Computed values

1. SrTiO₃ (perovskite, 8 f.u. cell, 4 Nd in place of Sr, 4 Al in place of Ti), single SQS, fully relaxed, space group Cc, pseudocubic a ≤ b ≤ c: PBEsol on r²SCAN+rVV10 geometries (remark: not checked against measurements) mean Born effective charge Z*aa of O -2.65 e, average Born effective charge of O along the b axis -2.74 e, mean oxygen Born dynamical charge along c -2.74 e
2. 24-formula-unit anatase TiO₂ cell containing 2 Y_Ti and 1 oxygen vacancy (V_O), stress-free Pm cell, most stable ordering found, in the frame of the ideal anatase cell with a ≤ b: PBEsol on r²SCAN+rVV10 geometries (remark: not checked against measurements) mean Born effective charge Z*aa of O -3.00 e, average Born effective charge of O along the b axis -3.15 e, mean oxygen Born dynamical charge along c -2.76 e
3. perovskite BaZrO₃ with 1 N and 1 F both substituting for O per 8 formula units, lowest-total-energy arrangement found, relaxed lattice and positions, Pmm2, c ≥ b ≥ a in pseudocubic axes: PBEsol on r²SCAN+rVV10 geometries (remark: not checked against measurements; its symmetry isn't settled) mean Born effective charge Z*aa of O -3.02 e, average Born effective charge of O along the b axis -3.03 e, mean oxygen Born dynamical charge along c -2.74 e, mean Born effective charge Z*aa of N -2.12 e, average Born effective charge of N along the b axis -2.12 e, mean nitrogen Born dynamical charge along c -5.58 e
4. perovskite CaTiO₃ with 1 La and 1 Na both substituting for Ca per 8 formula units, min-energy config. found, stress = 0, SG Pm, axes apc ≤ bpc ≤ cpc: PBEsol on r²SCAN+rVV10 geometries (remark: not checked against measurements) mean Born effective charge Z*aa of O -3.14 e, average Born effective charge of O along the b axis -3.07 e, mean oxygen Born dynamical charge along c -3.07 e